Computed values

At the r2SCAN-D4//ωB97X-D3(BJ) level, the gas-phase dissociative electron attachment e⁻ + WCl5(NCMe) → WCl5⁻ + MeCN (NCMe: acetonitrile) (remark: not checked against measurements) shows a thermochemical threshold energy at 0 K of -2.27 eV.

At the B2GP-PLYP-D3(BJ)//ωB97X-D3(BJ) level, the gas-phase dissociative electron attachment e⁻ + Re(OH)3 → Re(OH)2 + OH⁻ (remark: not checked against measurements; includes a large, rough spin-orbit shift; a ground state's spin is unsure) shows a thermochemical threshold energy at 0 K of 2.39 eV.

According to PBE0-D3(BJ)//ωB97X-D3(BJ), the gas-phase dissociative electron attachment e⁻ + ZrCl4(NCMe) → ZrCl4⁻ + MeCN (NCMe: acetonitrile) (remark: not checked against measurements) has a thermochemical threshold energy at 0 K of -0.87 eV.

According to PBE0-D3(BJ)//ωB97X-D3(BJ), the gas-phase ion-pair formation e⁻ + AsCl2(SMe) → AsCl2⁺ + SMe⁻ + e⁻ (remark: not checked against measurements) has a thermochemical threshold energy at 0 K of 9.45 eV.

At the B2GP-PLYP-D3(BJ)//ωB97X-D3(BJ) level, the gas-phase dissociative electron attachment e⁻ + ZnMe(CH2tBu) → Zn(CH2tBu) + CH3⁻ (remark: not checked against measurements) shows a thermochemical threshold energy at 0 K of 3.08 eV.

At the CCSD(T)//ωB97X-D3(BJ) level, the LaH(OH)⁻ + H dissociation channel of electron attachment to an isolated LaH2(OH) molecule (remark: not checked against measurements) shows a thermochemical threshold energy at 0 K of 1.98 eV.

At the PBE0-D3(BJ)//ωB97X-D3(BJ) level, the gas-phase EI fragmentation pathway WHCl5 + e⁻ → WHCl4 + Cl⁺ + 2e⁻ (remark: not checked against measurements) shows a thermochemical threshold energy at 0 K of 15.23 eV.

At the CCSD(T)//ωB97X-D3(BJ) level, the gas-phase dissociative electron attachment e⁻ + InH3(OH2) → InH3⁻ + H2O (remark: not checked against measurements) shows a thermochemical threshold energy at 0 K of -0.13 eV.

At the ωB97M-V//ωB97X-D3(BJ) level, the gas-phase dissociative electron attachment e⁻ + SnMe3(SiH3) → SnMe2(SiH3)⁻ + CH3 (remark: not checked against measurements) shows a thermochemical threshold energy at 0 K of 1.00 eV.

At the r2SCAN-D4//ωB97X-D3(BJ) level, the gas-phase dissociative electron attachment e⁻ + AcOMe → CH3OCO⁻ + CH3 (parent molecule: methyl acetate) (remark: not checked against measurements) shows a thermochemical threshold energy at 0 K of 2.60 eV.

According to r2SCAN-D4//ωB97X-D3(BJ), the gas-phase ion-pair formation e⁻ + BHMe → BH⁻ + CH3⁺ + e⁻ (remark: not checked against measurements) has a thermochemical threshold energy at 0 K of 13.54 eV.

At the ωB97M-V//ωB97X-D3(BJ) level, the gas-phase ion-pair formation e⁻ + ZrCl3(OMe) → ZrCl3⁻ + OCH3⁺ (rearranged) + e⁻ (remark: not checked against measurements; a ground state's spin is unsure) shows a thermochemical threshold energy at 0 K of 10.69 eV.

At the B2GP-PLYP-D3(BJ)//ωB97X-D3(BJ) level, the gas-phase dissociative ionization e⁻ + PCl2(SMe) → PCl2 + SMe⁺ + 2 e⁻ (remark: not checked against measurements) shows a thermochemical threshold energy at 0 K of 11.75 eV.

At the r2SCAN-D4//ωB97X-D3(BJ) level, the gas-phase dissociative electron attachment e⁻ + Co(tmeda) → Co⁻ + tmeda (tmeda: tetramethylethylenediamine) (remark: not checked against measurements; a ground state's spin is unsure) shows a thermochemical threshold energy at 0 K of 0.27 eV.

According to r2SCAN-D4//ωB97X-D3(BJ), dissociative electron capture by gaseous HCOF to give FCO + H⁻ (remark: not checked against measurements) has a thermochemical threshold energy at 0 K of 3.44 eV.

According to r2SCAN-D4//ωB97X-D3(BJ), the gas-phase dissociative electron attachment e⁻ + Zr(allyl)Cl3 → Zr(allyl)Cl2 + Cl⁻ (remark: not checked against measurements) has a thermochemical threshold energy at 0 K of 0.85 eV.

At the r2SCAN-D4//ωB97X-D3(BJ) level, the gas-phase dissociative ionization e⁻ + Ir(acac)(CO)2 → Ir(acac)(CO)⁺ + CO + 2 e⁻ (acac: acetylacetonato) (remark: not checked against measurements) shows a thermochemical threshold energy at 0 K of 10.71 eV.

According to ωB97M-V//ωB97X-D3(BJ), the gas-phase dissociative ionization e⁻ + IrCp(CO)(PF3) → IrCp(CO)⁺ + PF3 + 2 e⁻ (remark: not checked against measurements) has a thermochemical threshold energy at 0 K of 9.79 eV.

According to PBE0-D3(BJ)//ωB97X-D3(BJ), the gas-phase dissociative electron attachment e⁻ + Si(iBu)F3 → Si(iBu)F2 + F⁻ (remark: not checked against measurements) has a thermochemical threshold energy at 0 K of 3.55 eV.

According to B2GP-PLYP-D3(BJ)//ωB97X-D3(BJ), the gas-phase dissociative electron attachment e⁻ + AlMe(OAc) → AlMe + OAc⁻ (remark: not checked against measurements) has a thermochemical threshold energy at 0 K of 1.03 eV.

At the B2GP-PLYP-D3(BJ)//ωB97X-D3(BJ) level, dissociative electron capture by gaseous SbFBr2 to give SbFBr + Br⁻ (remark: not checked against measurements) shows a thermochemical threshold energy at 0 K of -0.36 eV.

At the PBE0-D3(BJ)//ωB97X-D3(BJ) level, the NbF4⁺ + NCO + 2e⁻ channel in electron ionization of gas-phase NbF4(NCO) (remark: not checked against measurements) shows a thermochemical threshold energy at 0 K of 12.02 eV.

At the B2GP-PLYP-D3(BJ)//ωB97X-D3(BJ) level, the gas-phase electron-impact dissociative ionization e + TeF4 → TeF3⁺ + F + 2e (remark: not checked against measurements) shows a thermochemical threshold energy at 0 K of 12.77 eV.

At the PBE0-D3(BJ)//ωB97X-D3(BJ) level, the gas-phase dissociative ionization e⁻ + PhPO3H2 → Ph⁺ + PO(OH)2 + 2 e⁻ (parent molecule: phenylphosphonic acid) (remark: not checked against measurements) shows a thermochemical threshold energy at 0 K of 12.47 eV.